Simulation summary

Compound; System; Method; Remark; Result
aqueous cleavage of the Si-N bond of Si(SiH3)3-NHSiH3 (a cluster model of silicon-rich nitride) by water (helped by H3PO4); explicit solvation by 3 extra waters, 1 molar etchant, direct channel, not via an adduct; LC-ωPBE-D3(BJ)/SMD//B3LYP-D4; "this method missed its lab check; the change with temperature is unreliable; ωB97M-V's Si-N barriers are far below those from measured etch rates"; "log10 of the Eyring rate per bond in s⁻¹ (80 °C, 1 mol/L of etchant) 5.8; log10 of the Eyring rate per bond in s⁻¹ (160 °C, 1 mol/L of etchant) 5.2"
the aqueous cleavage of the Ga-O bond of Ga(OH)2(H2O)-OZn(OH)(H2O)2 (a cluster model of an oxide of In, Ga, Zn or Sn, such as IGZO or ITO) by H2O2 (keeping its O-O bond); 3 further explicit waters, etchant at 1 mol/L, a path on which the metal first binds the new group; PBE0-D3(BJ)/SMD//B3LYP-D4; "this method missed its lab check; the change with temperature is unreliable; the metal has fewer neighbors than in many solids, so may react far more easily than its film; the metal may hold too few waters; ωB97M-V's barriers on metals are below measured ones; forms with a further bridge, which can be much lower, were left out"; log10 of the Eyring rate per bond in s⁻¹ (80 °C, 1 mol/L of etchant) 5.3
H₂O₂-mediated Zr–O bond scission in the ZrO₂ model cluster ZrF₃-OZr(OH)₃ in water without cleavage of the etchant's O–O bond; plus 3 explicit H2O, etchant conc. 1 M, route beginning with attachment of the incoming group to the metal; r²SCAN-D4/SMD//B3LYP-D4; "this method missed its lab check; the change with temperature is unreliable; the metal has fewer neighbors than in many solids, so may react far more easily than its film; the metal may hold too few waters; ωB97M-V's barriers on metals are below measured ones; forms with a further bridge, which can be much lower, were left out"; log10 of the Eyring rate per bond in s⁻¹ (80 °C, 1 mol/L of etchant) 5.5
Si(SiH₃)₂F-SiH₃ + OH⁻ + N(CH₃)₄⁺ (aqueous Si–Si cleavage, Si cluster model); with 3 extra water molecules treated explicitly, 1 mol L⁻¹ preassembled etchant, via an associative pathway; ωB97M-V/C-PCM//B3LYP-D4; "this method missed its lab check; the change with temperature is unreliable"; log10 of the Eyring rate per bond in s⁻¹ (80 °C, 1 mol/L of preassociated etchant) 9.1
acid hydrolysis of the Si–Ge bond in the SiGe cluster model SiH₃-GeH₃ by aqueous H₃O⁺; explicit solvation by 3 extra waters, 1 molar etchant, direct channel, not via an adduct; DLPNO-CCSD(T)/CBS//B3LYP-D4 plus ωB97M-V/SMD solvation; "this method missed its lab check; the change with temperature is unreliable; probably too high, as the hydronium must stay beside the bond; ωB97M-V's barriers for Ge and SiGe are far above those from measured etch rates"; "log10 of the Eyring rate per bond in s⁻¹ (80 °C, 1 mol/L of etchant) -14.0; log10 of the Eyring rate per bond in s⁻¹ (160 °C, 1 mol/L of etchant) -10.7"
Si–H oxidation in SiH(GeH₃)₂–H (SiGe cluster model) by H₂SO₅(aq); 3 extra waters included explicitly, relative to the preassociated etchant at 1 M, single-step oxidation path; PBE0-D3(BJ)/SMD//B3LYP-D4; "this method missed its lab check; the change with temperature is unreliable; B3LYP-D4 and ωB97M-V disagree, so the saddle may be misplaced"; "log10 of the Eyring rate per bond in s⁻¹ (80 °C, 1 mol/L of preassociated etchant) -3.5; log10 of the Eyring rate per bond in s⁻¹ (130 °C, 1 mol/L of preassociated etchant) -2.5"
aqueous cleavage of the Si-O bond of Si(CH3)2-O in the ring Si(CH3)2O(SiH2O) (a cluster model of a low-k organosilicate) by water; in neat water with 3 additional explicit waters, associative route; PBE0-D3(BJ)/SMD//B3LYP-D4; "this method missed its lab check; the change with temperature is unreliable"; "log10 of the Eyring rate per bond in s⁻¹ (80 °C, in pure water) 3.6; log10 of the Eyring rate per bond in s⁻¹ (160 °C, in pure water) 3.8"
the aqueous cleavage of the Si-Si bond of SiH2-Si on an edge of a ten-atom cage cut from silicon and capped with H, as on a (100) face (a cluster model of silicon) by water (helped by NH3); 3 further explicit waters, etchant at 1 mol/L, direct path with no adduct; PBE0-D3(BJ)/SMD//B3LYP-D4; "this method missed its lab check; the change with temperature is unreliable"; log10 of the Eyring rate per bond in s⁻¹ (80 °C, 1 mol/L of etchant) 1.0
water attack on the SiN_x model cluster SiF₃-N(SiH₃)₂ in the aqueous phase with rupture of the Si–N bond; in neat water with 6 additional explicit waters, associative route; ωB97M-V/C-PCM//B3LYP-D4; "this method missed its lab check; the change with temperature is unreliable; the vibrations don't confirm a saddle; ωB97M-V's Si-N barriers are far below those from measured etch rates"; "log10 of the Eyring rate per bond in s⁻¹ (80 °C, in pure water) 6.1; log10 of the Eyring rate per bond in s⁻¹ (160 °C, in pure water) 5.7"
aqueous scission of the Si-Si bond in SiH(OH)-Si by HF together with H₃O⁺ on the edge of a 10-atom silicon cage terminated with H, a cluster model of Si (100); with 3 extra water molecules treated explicitly, 1 mol L⁻¹ preassembled etchant, via an associative pathway; LC-ωPBE-D3(BJ)/SMD//B3LYP-D4; "this method missed its lab check; the change with temperature is unreliable"; log10 of the Eyring rate per bond in s⁻¹ (80 °C, 1 mol/L of preassociated etchant) -6.5
aqueous cleavage of the Si-N bond of Si(SiH3)3-NHSiH3 (a cluster model of silicon-rich nitride) by water; in neat water with 3 additional explicit waters, associative route; LC-ωPBE-D3(BJ)/SMD//B3LYP-D4; "this method missed its lab check; the change with temperature is unreliable; ωB97M-V's Si-N barriers are far below those from measured etch rates"; "log10 of the Eyring rate per bond in s⁻¹ (80 °C, in pure water) -4.2; log10 of the Eyring rate per bond in s⁻¹ (160 °C, in pure water) -2.7"
aqueous cleavage of the Si-Si bond of SiH(OSiH3)(SiH3)-SiH3 (a cluster model of silicon's native oxide) by acid hydrolysis with H3O⁺; explicit solvation by 3 extra waters, 1 molar etchant, direct channel, not via an adduct; LC-ωPBE-D3(BJ)/SMD//B3LYP-D4; "this method missed its lab check; the change with temperature is unreliable; probably too high, as the hydronium must stay beside the bond"; "log10 of the Eyring rate per bond in s⁻¹ (80 °C, 1 mol/L of etchant) -14.4; log10 of the Eyring rate per bond in s⁻¹ (160 °C, 1 mol/L of etchant) -11.3"